First-principles data

With r2SCAN, we obtain for SnLa₆Ge₂S₁₄ (space group #143) a magnetic moment of 0.00 μB per atom.
With r²SCAN+rVV10, we obtain for AlSbO₄ (space group #13) a magnetic moment of 0.00 μB per atom.
With r2SCAN, we obtain for Si2AsH4 (space group Fddd) a magnetic moment of 0.00 μB per atom.
Calculations on CaRhO3 (space group Pbam) with r2SCAN (remark: the magnetic order is undecided) yield a magnetic moment of 0.20 μB per atom.
Calculations on Mg₈IO₃₁S₇F (space group #8) with r²SCAN0 yield a magnetic moment of 0.00 μB per atom.
With MS2, we obtain for Nb₂Sr₇O₁₂ (space group #148) a magnetic moment of 0.00 μB per atom.
Calculations on Mg2Cu3Be (space group P63/mmc) with PBEsol yield a magnetic moment of 0.00 μB per atom.
With r2SCAN, we obtain for Mn3Fe4Co9 (space group Pm-3m) a magnetic moment of 2.35 μB per atom.
With r2SCAN, we obtain for AlPt₅Si (space group #123) a magnetic moment of 0.00 μB per atom.
Calculations on ThRb₂O₃ (space group #12) with r²SCAN+rVV10 yield a magnetic moment of 0.00 μB per atom.
With r²SCAN+rVV10, we obtain for MgLaCsTe₃ (space group #63) a magnetic moment of 0.00 μB per atom.
Calculations on Sc₄RbB₆O₂ (space group #166) with r²SCAN+rVV10 yield a magnetic moment of 0.00 μB per atom.
Calculations on CuTiVO6 (space group P21) with r2SCAN yield a magnetic moment of 0.00 μB per atom.
With r2SCAN, we obtain for Sn₂CoPr (space group #11) (remark: 4f moments left out) a magnetic moment of 0.00 μB per atom.
Calculations on Ti₃N₄ (space group #221) with r2SCAN yield a magnetic moment of 0.11 μB per atom.
Calculations on B₃₅C₂N₃₅ (space group #25) with HSE06+D3 yield a magnetic moment of 0.00 μB per atom.